dissociation of adsorbed SiHBr into adsorbed SiH and Br on Mo(321) by rev-vdW-DF2 (remark: this method missed its lab check; no saddle, as the path falls straight to the products) => forward barrier on the proposed reaction coordinate, measured from the adsorbed reactant 0.08 eV